{"formula": "hydroxylated α-cristobalite SiO2(101) (single silanols, 4.9 OH/nm²)", "case": "band of the O-H stretch of weakly hydrogen-bonded OH bonded to Si (the higher in wavenumber of 2 such; 2 modes per cell) at the reacting site before the step O-SiMe3* + AlMe3 → O-AlMe2* + SiMe4 (earlier: SiMe3(NMe2) binds at O-H and loses NMe2 as HNMe2), computational cell 1.6 nm² in area", "xc": "r²SCAN+rVV10", "average length of the stretching bonds [Å]": 0.965, "longitudinal Cartesian force constant between the bonded atoms [eV/Å²]": 48.6, "H-bond length d(H···O) [Å]": 2.42}
{"formula": "hydroxylated (-111) surface of monoclinic HfO2 with 2.3 terminal OH/nm² and 2.3 bridging OH/nm²", "case": "band of the antisymmetric C-H stretch of CH2 bonded to two C (one mode per cell) at the reacting site after the step O-H* + Ru(EtCp)(dmpd) → O-Ru(EtCp)* + Hdmpd (dmpd = 2,4-dimethylpentadienyl), computational cell 1.3 nm² in area", "xc": "GGA-PBEsol", "remark": "the product may have lower forms", "average length of the stretching bonds [Å]": 1.106}
{"formula": "β-Si3N4(0001) with 6.0 NH2/nm² and 6.0 NH/nm²", "case": "band of the N-H stretch of hydrogen-bonded NH2 bonded to Hf and Si (the higher in wavenumber of 2 such; one mode per cell) at the reacting site after the step N-HfCl3* + NH3 → N-HfCl2(NH2)* + HCl (earlier: HfCl4 binds at N-H and loses Cl as HCl), computational cell 1.5 nm² in area", "xc": "r²SCAN+rVV10", "remark": "the product may have lower forms", "average length of the stretching bonds [Å]": 1.022, "longitudinal Cartesian force constant between the bonded atoms [eV/Å²]": 37.6, "H-bond length d(H···Cl) [Å]": 2.29}
{"formula": "bare α-Al2O3(0001)", "case": "band of the antisymmetric Al-O stretch of O bonded to three Al and Hf (mixed with the symmetric Hf-O stretch of O bonded to three Al and Hf; Al-O stretch of O bonded to three Al and Hf; one mode per cell) at the reacting site after the step HfCl4 → HfCl3* + Cl*, 1.4 nm² cell", "xc": "GGA-PBEsol", "remark": "other bonds also changed, which the equation doesn't show; the product may have lower forms", "average length of the stretching bonds [Å]": 1.810}
{"formula": "amorphous InGaZnO4 with a surface OH density of 6.9 nm⁻²", "case": "band of the symmetric C-H stretch of CH2 bonded to C and N (2 modes per cell) at the reacting site before the step O-SiH2(NEt2)* + H2O → O-SiH2(OH)* + HNEt2 (earlier: SiH2(NEt2)2 binds at O-H and loses NEt2 as HNEt2), computational cell 1.2 nm² in area", "xc": "GGA-PBEsol", "remark": "one small patch, and a learned potential made the glass", "average length of the stretching bonds [Å]": 1.108}
{"formula": "clean W(110)", "case": "band of the Mo-C stretch of C bonded to Mo and O (mixed with the skeletal bend at C bonded to Mo and O; 2 modes per cell) at the reacting site after the step Mo(CO)6 → Mo(CO)5* + CO*, computational cell 1.1 nm² in area", "xc": "r²SCAN+rVV10", "remark": "the product may have lower forms", "average length of the stretching bonds [Å]": 2.048, "longitudinal Cartesian force constant between the bonded atoms [eV/Å²]": 6.1, "weight of the assigned motion in the band [%]": 31}
{"formula": "fully passivated Si(100)-2×1 with one NH2 on each dimer atom along one side of the row and one H on each along the other", "case": "band of the Si-N stretch of NH2 bonded to Si (4 modes per cell) at the reacting site before the step N-H* + MoO2Cl2 → N-MoO2Cl* + HCl, computational cell 1.2 nm² in area", "xc": "r²SCAN+rVV10", "average length of the stretching bonds [Å]": 1.743, "longitudinal Cartesian force constant between the bonded atoms [eV/Å²]": 19.8}
{"formula": "clean Ru(0001)", "case": "band of the symmetric Ru-B stretch of B bonded to three Ru (one mode per cell) at the reacting site after the step BH3 → BH2* + H*, computational cell 1.0 nm² in area", "xc": "r²SCAN+rVV10", "remark": "the product may have lower forms", "average length of the stretching bonds [Å]": 2.081, "longitudinal Cartesian force constant between the bonded atoms [eV/Å²]": 7.3}